Calculated properties

compound; system; theory; remark; Gibbs free energy barrier at 25 °C (largest rise from the reactants or any preceding minimum, including off-path minima) [kJ mol⁻¹]; per-bond log10 TST rate (rate in s⁻¹) for 1 M etchant at T = 25 °C
the aqueous cleavage of the Ge-O bond of Ge(OH)F2-OGe(OH)3 (a cluster model of GeO2) by HF2⁻; 3 further explicit waters, etchant at 1 mol/L, associative path; LC-ωPBE-D3(BJ)/SMD//B3LYP-D4; this method missed its lab check; 38.2; 6.1